With GGA-PBEsol, we obtain for Co2PtNi2 [R3m] an energy of formation of 0.0 eV per atom.